First-principles data

YPdPt₂Si₂ [P3̄m1] by r²SCAN -> field gradient Vzz (Si) 4.24 ×10²¹ V/m², field gradient's asymmetry (Si) 0.00
Hf₃ZnO [Cmcm] by r²SCAN -> field gradient Vzz (Zn) 6.22 ×10²¹ V/m², field gradient's asymmetry (Zn) 0.52, quadrupole coupling size (Zn) 18.4 MHz, highest NQR line (Zn) 5.26 MHz, field gradient Vzz (O) 1.22 ×10²¹ V/m², field gradient's asymmetry (O) 0.68